{"formula": "Au8Sn", "sg": "I4/mmm", "xc": "MS1", "N(E) within ~0.4 eV of EF [states/eV per atom]": 0.331}
{"formula": "BaCaZnIn", "sg": "F-43m, #216", "xc": "PBEsol", "N(E) within ~0.4 eV of EF [states/eV per atom]": 0.727}